Calculations on the (0001) surface of Na6O(CO3)2 in R-3 with r2SCAN yield an ionization potential (IP) of 3.89 eV. With r2SCAN, we obtain for a (10-1)-oriented surface of Al₃O₆Ru in C2 an ionization potential (IP) of 4.88 eV. Calculations on a (310)-oriented surface of Ac₂AlGaO₆ in P4/mmm with r2SCAN yield an ionization potential (IP) of 5.26 eV. Calculations on a (010)-oriented surface of CuO₆V₂ in Pbam with r2SCAN yield an ionization potential (IP) of 7.28 eV. Calculations on the (100) surface of ZnGa2Cl4 in P21/c with r²SCAN+rVV10 yield an ionization potential (IP) of 6.62 eV. With r²SCAN+rVV10, we obtain for a (102)-oriented surface of Al₂GeMgSb₄ in I-42m an ionization potential (IP) of 4.98 eV. With r²SCAN+rVV10, we obtain for a (100)-oriented surface of Ba₃GaN₃ in P2₁/c an ionization potential (IP) of 1.69 eV. Calculations on a (010)-oriented surface of CaGaSe₈Y₃Zn in Pmn2₁ with r²SCAN+rVV10 yield an ionization potential (IP) of 6.05 eV. With r2SCAN, we obtain for a (100)-oriented surface of CsCu₂Te₄V in Pma2 an ionization potential (IP) of 2.49 eV. Calculations on a (12-1)-oriented surface of AlCu₂InO₄ in P2/c with r2SCAN yield an ionization potential (IP) of 4.70 eV. Calculations on a (110)-oriented surface of Cu₂In₂O₅ in Pna2₁ with r²SCAN+U+rVV10 yield an ionization potential (IP) of 5.19 eV. With r2SCAN, we obtain for the (10-10) surface of Tm3CuGeS7 in P63 (remark: 4f levels left out) an ionization potential (IP) of 5.86 eV. With r2SCAN, we obtain for a (001)-oriented surface of AsO₅V in P4/n an ionization potential (IP) of 8.36 eV. With r2SCAN, we obtain for the (10-14) surface of CaZrN2 in R-3m an ionization potential (IP) of 3.44 eV. Calculations on a (120)-oriented surface of O₃RaTi in Pbcm with r2SCAN yield an ionization potential (IP) of 6.08 eV. With r2SCAN, we obtain for a (100)-oriented surface of BeF₄Sr in I4₁/amd an ionization potential (IP) of 8.94 eV.